Computed values

## polar orthorhombic (Pca21) HfO<sub>2</sub> with Mg on 6.25% of the cation sites and W on 6.25% of the cation sites, stress-free, one quasi-random Hf28Mg2W2O64 cell
DFT (LDA) results
remark: not checked against measurements
VRH bulk modulus: 221 GPa
G<sub>VRH</sub>: 112 GPa

## polar orthorhombic (Pca21) ZrO<sub>2</sub> with Ga on 3.12% of the cation sites and V on 3.12% of the cation sites, stress-free, one quasi-random Zr30GaVO64 cell
hybrid DFT (HSE06) results
remark: not checked against measurements
VRH bulk modulus: 183 GPa
G<sub>VRH</sub>: 90 GPa